| formula | system | method | remark | result |
|---|---|---|---|---|
| t-Hf0.5Zr0.5O2:Ga (P42/nmc) with 6.25% Ga on the cation sublattice and 1.56% charge-compensating V_O on the O sublattice | epitaxial constraint: polar phase (111), biaxial strain +3%, orientation of lowest energy for this phase, 1 SQS, Hf15Zr15Ga2O63 | r2SCAN meta-GGA | the same calculation in r2SCAN+rVV10 missed its lab check; the tetragonal cell is distorted, and is tetragonal only on average | mean static dielectric constant at fixed strain 40.8; static ε^S33 in the film frame, fourfold axis at ~55° to the film normal 32.5; lowest principal low-frequency permittivity at constant strain, electronic plus ionic 18.8; intermediate principal value of the clamped static dielectric tensor 36.7; largest principal static dielectric constant at fixed strain 67.0 |
| t-Hf0.5Zr0.5O2:Er (P42/nmc) with 6.25% Er on the cation sublattice and 1.56% charge-compensating V_O on the O sublattice | epitaxial constraint: polar phase (001), biaxial strain -2%, orientation of lowest energy for this phase, 1 SQS, Hf15Zr15Er2O63 | DFT (PBEsol) | the same calculation in r2SCAN+rVV10 missed its lab check | mean static dielectric constant at fixed strain 38.7; ε⊥ at constant strain (4-fold axis in-plane) 48.0; lowest principal low-frequency permittivity at constant strain, electronic plus ionic 22.0; intermediate principal value of the clamped static dielectric tensor 44.6; largest principal static dielectric constant at fixed strain 49.5 |
| zinc-doped TiO2 anatase (2 Zn in place of titanium and 2 vacant oxygen sites in 8 formula units) | most stable of the configurations tested, unstressed P21 structure, axes as in ideal anatase with a ≤ b, single-domain constant-strain values at 0 K | DFT (PBEsol) | the same calculation in r2SCAN+rVV10 missed its lab check; the anatase cell is probably only metastable; the anatase cell is partly reconstructed | Tr(ε_static)/3 20.6; static dielectric tensor component εaa 15.7; static dielectric tensor component εbb 25.5; static dielectric constant along c 20.7 |
| Pca21-phase ZrO2 doped with 6.25% Y and 3.12% Ti (cation-site basis) and containing 1.56% compensating O vacancies (O-site basis) | zero pressure, one Zr29Y2TiO63 SQS | DFT-LDA | - | mean static dielectric constant at fixed strain 26.1; static relative permittivity εr along the long axis a at constant strain 21.6; clamped static relative permittivity along b 26.8; static dielectric constant along the polar c axis at fixed strain 29.9 |
| In-doped rutile TiO2 with 4 In replacing Ti and 2 O vacancies per 8 formula units | lowest arrangement found, stress-free, space group Imma, the ideal rutile cell's axes a ≤ b, single domain at 0 K and fixed strain | DFT (PBEsol) | the same calculation in r2SCAN+rVV10 missed its lab check; the rutile cell is probably only metastable; undoped rutile TiO2 comes out much too soft | Tr(ε_static)/3 19.5; static dielectric tensor component εaa 15.7; static dielectric tensor component εbb 15.7; static dielectric constant along c 27.1 |
| tetragonal (P42/nmc) HfO2 co-doped with 6.25 at.% La and 6.25 at.% Ta (cation basis) | epitaxial constraint: polar phase (001), biaxial strain 0%, orientation of lowest energy for this phase, 1 SQS, Hf28La2Ta2O64 | DFT-LDA | the same calculation in r2SCAN+rVV10 missed its lab check; the tetragonal cell is distorted, and is tetragonal only on average | mean static dielectric constant at fixed strain 31.6; ε⊥ at constant strain (4-fold axis in-plane) 38.4; lowest principal low-frequency permittivity at constant strain, electronic plus ionic 19.9; intermediate principal value of the clamped static dielectric tensor 36.3; largest principal static dielectric constant at fixed strain 38.5 |
| Pca2₁ HfO2 with 6.25% Lu on cation sites, compensated by vacancies on 1.56% of O sites | (001) epitaxial film, 0% biaxial strain, alloy modeled by one Hf30Lu2O63 SQS | r2SCAN+rVV10 | not checked against measurements | mean static dielectric constant at fixed strain 20.7; εzz^S (static, z along the film normal) 21.6; average high-frequency dielectric constant ε∞ 4.67; static relative permittivity εr along the long axis a at constant strain 18.5; clamped static relative permittivity along b 22.1; static dielectric constant along the polar c axis at fixed strain 21.6 |
| polar orthorhombic (Pca21) ZrO2 with Ca on 3.12% of the cation sites and compensating vacancies on 1.56% of the O sites | (111) film at -3% biaxial strain, one quasi-random Zr31CaO63 cell | r2SCAN meta-GGA | not checked against measurements | mean static dielectric constant at fixed strain 26.0; εzz^S (static, z along the film normal) 28.3; average high-frequency dielectric constant ε∞ 4.97; static relative permittivity εr along the long axis a at constant strain 20.5; clamped static relative permittivity along b 25.2; static dielectric constant along the polar c axis at fixed strain 32.2 |
| monoclinic (P21/c) ZrO2 with La on 6.25% of the cation sites and Ta on 6.25% of the cation sites | clamped to the polar phase's (001) plane at -2% biaxial strain, in its own lowest orientation, one quasi-random Zr28La2Ta2O64 cell | r2SCAN+rVV10 | not checked against measurements | mean static dielectric constant at fixed strain 20.1; clamped out-of-plane static dielectric constant with the long axis normal to the film and the 2-fold axis in-plane 17.0; average high-frequency dielectric constant ε∞ 4.96; lowest principal low-frequency permittivity at constant strain, electronic plus ionic 16.7; intermediate principal value of the clamped static dielectric tensor 21.2; largest principal static dielectric constant at fixed strain 22.3 |
| polar orthorhombic (Pca21) ZrO2 with uncompensated vacancies on 1.56% of the O sites | stress-free, Zr32O63 cell | r2SCAN+rVV10 | not checked against measurements | mean static dielectric constant at fixed strain 25.0; average high-frequency dielectric constant ε∞ 5.28; static relative permittivity εr along the long axis a at constant strain 21.6; clamped static relative permittivity along b 26.8; static dielectric constant along the polar c axis at fixed strain 26.8 |
| anatase TiO2 supercell of 8 formula units with 2 P substituting for Ti and 2 N for O | most stable of the configurations tested, unstressed P21 structure, axes as in ideal anatase with a ≤ b, single-domain constant-strain values at 0 K | DFT-LDA | the same calculation in r2SCAN+rVV10 missed its lab check | Tr(ε_static)/3 22.4; static dielectric tensor component εaa 26.0; static dielectric tensor component εbb 26.0; static dielectric constant along c 15.2 |
| Ge-doped tetragonal Hf0.5Zr0.5O2 (P42/nmc) with 6.25% of the cation sites substituted | epitaxial constraint: polar phase (111), biaxial strain +2%, orientation of lowest energy for this phase, 1 SQS, Hf15Zr15Ge2O64 | DFT (PBEsol) | the same calculation in r2SCAN+rVV10 missed its lab check; the tetragonal cell is distorted, and is tetragonal only on average | mean static dielectric constant at fixed strain 32.6; static ε^S33 in the film frame, fourfold axis at ~55° to the film normal 28.9; lowest principal low-frequency permittivity at constant strain, electronic plus ionic 20.8; intermediate principal value of the clamped static dielectric tensor 33.1; largest principal static dielectric constant at fixed strain 44.0 |
| t-ZrO2:Cd (P42/nmc) with 9.38% Cd on the cation sublattice and 4.69% charge-compensating V_O on the O sublattice | zero pressure, one Zr29Cd3O61 SQS | DFT-LDA | the same calculation in r2SCAN+rVV10 missed its lab check | mean static dielectric constant at fixed strain 33.5; lowest principal low-frequency permittivity at constant strain, electronic plus ionic 27.8; intermediate principal value of the clamped static dielectric tensor 32.8; largest principal static dielectric constant at fixed strain 40.0 |
| polar orthorhombic (Pca21) ZrO2 with Co on 9.38% of the cation sites and compensating vacancies on 4.69% of the O sites | stress-free, one quasi-random Zr29Co3O61 cell | r2SCAN+rVV10 | - | mean static dielectric constant at fixed strain 23.7; static relative permittivity εr along the long axis a at constant strain 21.3; clamped static relative permittivity along b 24.0; static dielectric constant along the polar c axis at fixed strain 26.0 |
| polar orthorhombic (Pca21) HfO2 | (101) film at +3% biaxial strain | r2SCAN meta-GGA | not checked against measurements | mean static dielectric constant at fixed strain 27.7; εzz^S (static, z along the film normal) 24.2; average high-frequency dielectric constant ε∞ 4.68; static relative permittivity εr along the long axis a at constant strain 20.1; clamped static relative permittivity along b 30.6; static dielectric constant along the polar c axis at fixed strain 32.4 |
| Pca21-phase Hf0.5Zr0.5O2 doped with 6.25% Al and 6.25% Ga (cation-site basis) and containing 3.12% compensating O vacancies (O-site basis) | zero pressure, one Hf14Zr14Al2Ga2O62 SQS | r2SCAN meta-GGA | the polar phase is strongly distorted | mean static dielectric constant at fixed strain 24.4; static relative permittivity εr along the long axis a at constant strain 20.1; clamped static relative permittivity along b 25.7; static dielectric constant along the polar c axis at fixed strain 27.5 |
| monoclinic P21/c Hf0.5Zr0.5O2 with 6.25% cation-site Mg doping and 3.12% of O sites vacant for charge compensation | zero pressure, one Hf15Zr15Mg2O62 SQS | DFT-LDA | - | mean static dielectric constant at fixed strain 17.6; lowest principal low-frequency permittivity at constant strain, electronic plus ionic 15.2; intermediate principal value of the clamped static dielectric tensor 18.3; largest principal static dielectric constant at fixed strain 19.3 |
| t-Hf0.5Zr0.5O2 (space group P42/nmc) with 6.25% La on cation sites, 1.56% compensating V_O and 3.12% uncompensated V_O, each per O site | zero pressure, one Hf15Zr15La2O61 SQS | r2SCAN+rVV10 | this method missed its lab check; the tetragonal cell is distorted, and is tetragonal only on average | mean static dielectric constant at fixed strain 33.9; lowest principal low-frequency permittivity at constant strain, electronic plus ionic 23.1; intermediate principal value of the clamped static dielectric tensor 35.9; largest principal static dielectric constant at fixed strain 42.8 |
| o-HfO2 (Pca2₁, polar) with 1.56% of O sites vacant and uncompensated | Hf32O63 supercell, 0% biaxial strain in the (001) film plane | DFT (PBEsol) | not checked against measurements | mean static dielectric constant at fixed strain 22.3; εzz^S (static, z along the film normal) 22.2; average high-frequency dielectric constant ε∞ 5.33; static relative permittivity εr along the long axis a at constant strain 20.1; clamped static relative permittivity along b 24.7; static dielectric constant along the polar c axis at fixed strain 22.2 |
| polar orthorhombic HfO2 with Si substituting for 6.25% of the cations | (001) epitaxial film, +1% biaxial strain, alloy modeled by one Hf30Si2O64 SQS | r2SCAN+rVV10 | not checked against measurements; the polar phase is strongly distorted | mean static dielectric constant at fixed strain 24.1; εzz^S (static, z along the film normal) 26.4; average high-frequency dielectric constant ε∞ 4.62; static relative permittivity εr along the long axis a at constant strain 18.6; clamped static relative permittivity along b 27.4; static dielectric constant along the polar c axis at fixed strain 26.4 |
| polar orthorhombic (Pca21) ZrO2 with In on 6.25% of the cation sites and Nb on 6.25% of the cation sites | zero pressure, one Zr28In2Nb2O64 SQS | DFT-LDA | - | mean static dielectric constant at fixed strain 25.0; static relative permittivity εr along the long axis a at constant strain 21.7; clamped static relative permittivity along b 27.3; static dielectric constant along the polar c axis at fixed strain 26.1 |
| t-HfO2:Gd (P42/nmc) with 12.5% Gd on the cation sublattice and 3.12% charge-compensating V_O on the O sublattice | epitaxial constraint: polar phase (111), biaxial strain +2%, orientation of lowest energy for this phase, 1 SQS, Hf28Gd4O62 | r2SCAN meta-GGA | the same calculation in r2SCAN+rVV10 missed its lab check; the tetragonal cell is distorted, and is tetragonal only on average | mean static dielectric constant at fixed strain 33.6; static ε^S33 in the film frame, fourfold axis at ~55° to the film normal 25.8; lowest principal low-frequency permittivity at constant strain, electronic plus ionic 25.4; intermediate principal value of the clamped static dielectric tensor 32.8; largest principal static dielectric constant at fixed strain 42.6 |
| monoclinic P21/c ZrO2 with 12.5% cation-site Gd doping and 3.12% of O sites vacant for charge compensation | epitaxial constraint: polar phase (111), biaxial strain +2%, orientation of lowest energy for this phase, 1 SQS, Zr28Gd4O62 | r2SCAN meta-GGA | not checked against measurements | mean static dielectric constant at fixed strain 21.2; out-of-plane static dielectric constant (constant strain, long axis ~55° and twofold axis ~55° from the film normal, normal inside the obtuse angle) 21.5; average high-frequency dielectric constant ε∞ 4.83; lowest principal low-frequency permittivity at constant strain, electronic plus ionic 18.2; intermediate principal value of the clamped static dielectric tensor 21.9; largest principal static dielectric constant at fixed strain 23.5 |
| tetragonal (P42/nmc) HfO2 co-doped with Y on 6.25% and Gd on 6.25% of the cation sites, with compensating vacancies on 3.12% of the O sites | zero pressure, one Hf28Y2Gd2O62 SQS | DFT (PBEsol) | the same calculation in r2SCAN+rVV10 missed its lab check; the tetragonal cell is distorted, and is tetragonal only on average | mean static dielectric constant at fixed strain 30.0; lowest principal low-frequency permittivity at constant strain, electronic plus ionic 27.5; intermediate principal value of the clamped static dielectric tensor 30.3; largest principal static dielectric constant at fixed strain 32.3 |
| t-ZrO2:Pb (P42/nmc) with 9.38% Pb on the cation sublattice and 4.69% charge-compensating V_O on the O sublattice | zero pressure, one Zr29Pb3O61 SQS | DFT (PBEsol) | the same calculation in r2SCAN+rVV10 missed its lab check; the tetragonal cell is distorted, and is tetragonal only on average | mean static dielectric constant at fixed strain 32.7; lowest principal low-frequency permittivity at constant strain, electronic plus ionic 27.7; intermediate principal value of the clamped static dielectric tensor 33.1; largest principal static dielectric constant at fixed strain 37.3 |
| Zr-doped monoclinic HfO2 (space group P21/c), 25% of cation sites, with the dopants filling adjacent cation planes one after another normal to the b axis of the polar phase | supercell of Hf24Zr8O64, σij = 0 for all components | DFT (PBEsol) | - | mean static dielectric constant at fixed strain 18.8; lowest principal low-frequency permittivity at constant strain, electronic plus ionic 15.4; intermediate principal value of the clamped static dielectric tensor 19.4; largest principal static dielectric constant at fixed strain 21.6 |
| Nb,N-codoped polar orthorhombic HfO2 (Pca2₁) with Nb on 12.5% of cation sites and N on 6.25% of anion sites | zero pressure, one Hf28Nb4O60N4 SQS | HSE06 hybrid DFT | - | mean static dielectric constant at fixed strain 23.4; static relative permittivity εr along the long axis a at constant strain 20.4; clamped static relative permittivity along b 25.3; static dielectric constant along the polar c axis at fixed strain 24.6 |
| Si-doped tetragonal Hf0.5Zr0.5O2 (P42/nmc) with 6.25% of the cation sites substituted | epitaxial constraint: polar phase (111), biaxial strain -3%, orientation of lowest energy for this phase, 1 SQS, Hf15Zr15Si2O64 | DFT-LDA | the same calculation in r2SCAN+rVV10 missed its lab check; the tetragonal cell is distorted, and is tetragonal only on average | mean static dielectric constant at fixed strain 23.5; static ε^S33 in the film frame, fourfold axis at ~55° to the film normal 23.3; lowest principal low-frequency permittivity at constant strain, electronic plus ionic 18.4; intermediate principal value of the clamped static dielectric tensor 23.8; largest principal static dielectric constant at fixed strain 28.4 |
| perovskite SrTiO3 with 1 Ga for Ti and 1 F for O in 8 formula units | lowest arrangement found, stress-free, space group Pm, pseudocubic axes a ≤ b ≤ c, single domain at 0 K and fixed strain | DFT (PBEsol) | the same calculation in r2SCAN+rVV10 missed its lab check; a very soft mode makes the permittivity uncertain along one axis; the cell is polar, so this may be a frozen ferroelectric's response; its symmetry isn't settled; omits the quantum motion that keeps real SrTiO3 non-polar | Tr(ε_static)/3 235; static dielectric tensor component εaa 287; static dielectric tensor component εbb 332; static dielectric constant along c 85.3 |
| Pca2₁ Hf0.5Zr0.5O2 with 6.25% Sc on cation sites, compensated by vacancies on 1.56% of O sites | (001) epitaxial film, -3% biaxial strain, alloy modeled by one Hf15Zr15Sc2O63 SQS | DFT-LDA | not checked against measurements | mean static dielectric constant at fixed strain 21.5; εzz^S (static, z along the film normal) 24.2; average high-frequency dielectric constant ε∞ 5.31; static relative permittivity εr along the long axis a at constant strain 18.3; clamped static relative permittivity along b 21.9; static dielectric constant along the polar c axis at fixed strain 24.2 |
| anatase-type TiO2 containing 1 oxygen vacancy and 2 Ti-site Al for every 8 formula units | lowest arrangement found, (001) film at 0% biaxial strain, space group P-1, the ideal anatase cell's axes a ≤ b, single domain at 0 K and fixed strain | DFT-LDA | the same calculation in r2SCAN+rVV10 missed its lab check; the anatase cell is partly reconstructed; its symmetry isn't settled | Tr(ε_static)/3 18.7; static εr perpendicular to the film surface 18.5; static dielectric tensor component εaa 16.8; static dielectric tensor component εbb 20.7; static dielectric constant along c 18.4 |
| polar orthorhombic ZrO2 with Ti substituting for 12.5% of the cations | (111) epitaxial film, +2% biaxial strain, alloy modeled by one Zr28Ti4O64 SQS | r2SCAN+rVV10 | not checked against measurements; the polar phase is strongly distorted | mean static dielectric constant at fixed strain 35.3; εzz^S (static, z along the film normal) 37.7; average high-frequency dielectric constant ε∞ 5.18; static relative permittivity εr along the long axis a at constant strain 23.0; clamped static relative permittivity along b 37.7; static dielectric constant along the polar c axis at fixed strain 45.2 |